First-principles data

Compound  Symmetry  Theory  Remark  Energy relative to the Fmm2 order [meV/atom]
orthorhombic AgAuAl  Cmmm  DFT (LDA)  doubtful: it includes the strain energy of another functional's geometry  14.35
Ag2SnSiTe4  C2  optPBE-vdW  doubtful: it includes the strain energy of another functional's geometry  43.66
monoclinic Cu₂HgSiSe₂Te₂  C2  DFT-PBEsol  -  20.27
monoclinic Ag₃ZrSe₄  Pc  DFT-HSE06  doubtful: it includes the strain energy of another functional's geometry  25.00
monoclinic Ag₂HgSnS₂Se₂  Cm  TM  -  -1.699
monoclinic Cu₂CdSnS₂Se₂  C2  DFT-r2SCAN  -  2.130
monoclinic Ag₂ZnSiS₂Te₂  Cm  DFT-HSE06  -  -16.36
orthorhombic Zr₄N₄BrClI₂  Aem2  HSE06+D3  -  -8.567
orthorhombic Ag₂HgGeS₂Te₂  Ama2  DFT-PBEsol  -  7.304
monoclinic Ag₂HgGeSe₂Te₂  C2  DFT-PBEsol  -  -3.689